DFT results

crystal & symmetry & system & method & calculated band gap [eV] & expt. \\
\hline
Nb5CN4 & I4/m & (110) surface, 4.9 Å film & r²SCAN & 0.00 & - \\
Na4TlCl4Br & #12 & - & BLYP & 3.54 & - \\
(11-20)-oriented wurtzite cadmium sulfide surface & - & 8.4 Å thin film & PBE0@PBE & 3.42 & bulk CdS (greenockite, P63mc): band gap 2.4 eV \\
Ti3GeO8 & Immm & - & PBE & 1.38 & - \\